Calculated properties

nevskite (BiSe) / LDA / G_Hill: 25.93 GPa / Hill-averaged Young's modulus: 65.84 GPa / C11: 92.65 GPa / C12: 31.64 GPa / C13: 33.49 GPa / C33: 57.09 GPa
In5PAs2Sb2 (Cm) / PET-OMat-S (machine-learned potential) / G_Hill: 23.28 GPa / Hill-averaged Young's modulus: 59.39 GPa
MnFeCoSn (F-43m) / PET-OMat-S (machine-learned potential) / G_Hill: 70.71 GPa / Hill-averaged Young's modulus: 185.2 GPa / C11: 211.9 GPa / C12: 136.8 GPa / C44: 107.9 GPa / Hill-averaged Poisson ratio: 0.309
BiFeTe3 (Pm-3m) / PET-OMat-S (machine-learned potential) / G_Hill: 7.69 GPa / Hill-averaged Young's modulus: 22.03 GPa / C11: 78.13 GPa / C12: 43.08 GPa / C44: 4.10 GPa / Hill-averaged Poisson ratio: 0.433
CdZn3S3Se (Cm) / Stillinger-Weber (force field) / G_Hill: 35.91 GPa / Hill-averaged Young's modulus: 93.82 GPa / Hill-averaged Poisson ratio: 0.306 / longitudinal wave velocity of the polycrystalline aggregate: 5.290 km s⁻¹ / aggregate shear-wave velocity VS: 2.794 km s⁻¹ / Debye temperature ΘD from the average sound velocity: 332.8 K
HfZr3O8 (P2) / SevenNet-0 (machine-learned potential) / G_Hill: 62.29 GPa / Hill-averaged Young's modulus: 164.5 GPa / Hill-averaged Poisson ratio: 0.320 / longitudinal wave velocity of the polycrystalline aggregate: 6.134 km s⁻¹ / aggregate shear-wave velocity VS: 3.154 km s⁻¹ / Debye temperature ΘD from the average sound velocity: 449.3 K
TlGaPAs (R3m) / PET-OMAD-S (machine-learned potential) / G_Hill: 29.86 GPa / Hill-averaged Young's modulus: 76.50 GPa / C11: 105.0 GPa / C12: 38.53 GPa / C13: 29.97 GPa / C33: 117.1 GPa
Fe3Zn4 (C2/m) / MACE-MPA-0 (machine-learned potential) (remark: doubtful: it relaxed to a cell whose proportions differ from the given one's by over 8%) / G_Hill: 43.78 GPa / Hill-averaged Young's modulus: 117.8 GPa / Hill-averaged Poisson ratio: 0.346 / longitudinal wave velocity of the polycrystalline aggregate: 4.847 km s⁻¹ / aggregate shear-wave velocity VS: 2.355 km s⁻¹ / Debye temperature ΘD from the average sound velocity: 335.9 K
Sr2ZrTiO6 (Amm2), input structure: Amm2 (No. 38) / rigid-ion Morse (force field) (remark: doubtful) / G_Hill: 101.5 GPa / Hill-averaged Young's modulus: 255.0 GPa / Hill-averaged Poisson ratio: 0.257 / longitudinal wave velocity of the polycrystalline aggregate: 7.784 km s⁻¹ / aggregate shear-wave velocity VS: 4.452 km s⁻¹ / Debye temperature ΘD from the average sound velocity: 621.4 K
CuAu-ordered Ga2PAs / r2SCAN+D3(BJ) / G_Hill: 53.19 GPa / Hill-averaged Young's modulus: 130.7 GPa / C11: 168.4 GPa / C12: 28.70 GPa / C13: 55.34 GPa
WMo3N4 (C2/m) / PET-OMAD-S (machine-learned potential) / G_Hill: 199.5 GPa / Hill-averaged Young's modulus: 502.5 GPa / Hill-averaged Poisson ratio: 0.259 / longitudinal wave velocity of the polycrystalline aggregate: 7.421 km s⁻¹ / aggregate shear-wave velocity VS: 4.232 km s⁻¹ / Debye temperature ΘD from the average sound velocity: 653.6 K
Y3TaO7 (Cmmm) / SevenNet-l3i5 (machine-learned potential) / G_Hill: 83.66 GPa / Hill-averaged Young's modulus: 213.2 GPa / Hill-averaged Poisson ratio: 0.274 / longitudinal wave velocity of the polycrystalline aggregate: 6.633 km s⁻¹ / aggregate shear-wave velocity VS: 3.701 km s⁻¹ / Debye temperature ΘD from the average sound velocity: 511.1 K
B5P2As2Sb (I-4m2) / PET-OMAD-S+D3(BJ) (machine-learned potential) / G_Hill: 106.5 GPa / Hill-averaged Young's modulus: 255.6 GPa / C11: 299.2 GPa / C12: 45.06 GPa / C13: 83.63 GPa / C33: 256.0 GPa
GaSnTe2 (P4/mmm) / PET-OMat-S (machine-learned potential) / G_Hill: 17.42 GPa / Hill-averaged Young's modulus: 46.12 GPa / C11: 66.37 GPa / C12: 41.39 GPa / C13: 25.12 GPa / C33: 76.53 GPa
Cu2AlGaO4 (P-31m) / SevenNet-l3i5 (machine-learned potential) / G_Hill: 62.59 GPa / Hill-averaged Young's modulus: 165.9 GPa / max. Γ phonon freq. (computed cell): 738.1 cm⁻¹ / energy difference ΔE with respect to the P-3m1 ordered configuration: -4.768 meV atom⁻¹
ZrGeO4 (Pmmm) / MACE-MPA-0 (machine-learned potential) / G_Hill: 90.80 GPa / Hill-averaged Young's modulus: 235.4 GPa / Hill-averaged Poisson ratio: 0.296 / longitudinal wave velocity of the polycrystalline aggregate: 7.618 km s⁻¹ / aggregate shear-wave velocity VS: 4.098 km s⁻¹ / Debye temperature ΘD from the average sound velocity: 600.7 K